Simulation summary

Crystal & Symmetry & System & Theory & Remark & Result \\
\hline
GeSi₄ & No. 166 & Mg_Si center (site 4 of 4), 4.17% Mg-doped & PBEsol & doubtful: the moment doesn't fit the electron count, so bands are partly filled on this k-mesh & total magnetic moment per cell 0.744 Bohr magnetons; maximum site-projected spin moment 0.047 Bohr magnetons \\
CrFeO3 & R32 & Ti substituting for Cr, 1 in 8 & PBEsol & doubtful: the moment doesn't fit the electron count, so bands are partly filled on this k-mesh & total magnetic moment per cell 2.841 Bohr magnetons; maximum site-projected spin moment 3.337 Bohr magnetons \\
In₂GaAlAs₄ & No. 111 & V_In⁰ center, 32-site supercell & LDA & doubtful & total magnetic moment per cell 0.413 Bohr magnetons; maximum site-projected spin moment 0.058 Bohr magnetons \\
Ba₂HgZnO₄ & No. 123 & V_O⁰ center (6-fold site), (001) biaxial strain ε = +2% (indexed on the ordered crystal's axes), 32 atoms per cell & PBEsol & - & total magnetic moment per cell 0.000 Bohr magnetons; maximum site-projected spin moment 0.000 Bohr magnetons \\
2H-tungsten diselenide & - & As_Se center, +4.5% (0001) epitaxial strain, dopant fraction 1/16 & PBE & doubtful & total magnetic moment per cell 0.000 Bohr magnetons; maximum site-projected spin moment 0.000 Bohr magnetons \\
In₄Sb₃As & No. 215 & As_In⁰ center, 32-site supercell & LDA & doubtful & total magnetic moment per cell 0.000 Bohr magnetons \\
HfThSi₂O₈ & No. 119 & F_O center (site 1 of 2), site fraction 1/24 & r2SCAN+D3(BJ) & - & total magnetic moment per cell 1 Bohr magnetons; maximum site-projected spin moment 0.233 Bohr magnetons \\
Zn₄Si₃GeN₈ & No. 1 & V_N⁰ center (site 2 of 8), 32-site supercell & PBEsol & - & total magnetic moment per cell 0.999 Bohr magnetons; maximum site-projected spin moment 0.151 Bohr magnetons \\
Sc₄InN₅ & No. 166 & Nᵢ⁰ center, 30-site supercell & vdW-DF-C09 & doubtful: the moment doesn't fit the electron count, so bands are partly filled on this k-mesh & total magnetic moment per cell 0.756 Bohr magnetons; maximum site-projected spin moment 0.188 Bohr magnetons \\
Mg₆S₂Se₃Te & No. 156 & Cl_Se center (site 1 of 3), site fraction 1/12 & r2SCAN & doubtful: the moment doesn't fit the electron count, so bands are partly filled on this k-mesh & total magnetic moment per cell 0.556 Bohr magnetons; maximum site-projected spin moment 0.018 Bohr magnetons \\
Si2GeN4 & P21/m & C substituting for N (site 4 of 4), 1 in 16 & r2SCAN & - & total magnetic moment per cell 1 Bohr magnetons; maximum site-projected spin moment 0.398 Bohr magnetons \\
Ga₄Se₃S & - & Cd_Ga center (site 4 of 4) in a sheet, site fraction 1/16 & PBEsol & - & total magnetic moment per cell 1 Bohr magnetons; maximum site-projected spin moment 0.096 Bohr magnetons \\